Simulation summary

At the r2SCAN meta-GGA level, Mg on C's site in C (Fd-3m) (charge +1, 3 unpaired electrons) shows a Mg off-site displacement Δr of 0.01 Å.